First-principles data

With r2SCAN, we obtain for the (0001) surface of Ni3GaGe2 (P6/mmm) (no spin) a work function of 4.93 eV.